* amorphous Si3N4 functionalized with NH2 (4.3/nm²) and NH (4.3/nm²), etch step (*N)3SiF + HF(g) + H2O(g) → (*N)2SiF2 + *NH + H2O(g) (HF breaking the Si-N back bond, with H2O as the proton's relay), at the silicon atom that originally has one 1.61 Å Si-F bond and 1.74, 1.74 and 1.75 Å Si-N bonds, losing the 1.74 Å bond, 1.16 nm² per cell: HSE06-D3(BJ)//r²SCAN+rVV10 with a ωB97M-V cluster correction (remark: r2SCAN+rVV10 missed its lab check on barriers; a higher saddle may lie on the way; a lower path may exist; its edge-sharing tetrahedra may be unusually reactive; one patch of a glass that a learned potential made; one site of one small amorphous model; the surface is metastable, as it has a lower form) activation energy from the adsorbed state 2.25 eV
* polar orthorhombic HfO2 [Pca21, orthorhombic], substitutional Mg on the Hf site, spin-polarized, total moment 1 μB at charge state +1 and 0 μB at charge state 0, not the lowest-energy structure but a metastable one at charge state 0: hybrid DFT (HSE06) (remark: the same atoms are lower as another defect; such energies were too low in their lab check) vertical emission energy for radiative electron capture at charge state +1 3.76 eV, vertical valence-band-to-defect transition energy, initial charge +1 2.33 eV